Task: estimate the one-shot HSE06 on r2SCAN+rVV10 orbitals and geometries result for an unsupported 8-cation-layer (110) slab cleaved from ferroelectric o-ZrO2 (Pca21) (top and bottom surfaces each with 1 adsorbed HCl per 37 Å² cell, polar direction c) (remark: not checked against measurements; sensitive to the arrangement of H).
Answer: ionization energy shift with respect to the bare film (referenced to the bulk band edge, average of both faces) 1.94 eV

Q: What does one-shot HSE06 on r2SCAN+rVV10 orbitals and geometries give for a free-standing (-111) film of 5 cation layers cut from monoclinic (P21/c) HfO2 (with 5 H2O taken up on each face per 44 Å² cell) (remark: not checked against measurements; some molecules are loosely bound and turn easily; sensitive to the arrangement of H)?
A: The ionization energy shift with respect to the bare film (referenced to the bulk band edge, average of both faces) is -0.74 eV.